Calculations on B-doped 3C-SiC (F-43m) with 6.25% of the C sites substituted (3.0×10²¹ cm⁻³) (periodic neutral impurities, r2SCAN lattice of the undoped host, spin-orbit coupling neglected) with r2SCAN (remark: not checked against measurements) yield a Fermi level depth below the valence band maximum (undoped host, rigid-band approximation, same hole concentration) of 0.263 eV and a rigid-band density of states at the Fermi level of the undoped host at the same hole concentration of 1.6e+22 per eV per cm³.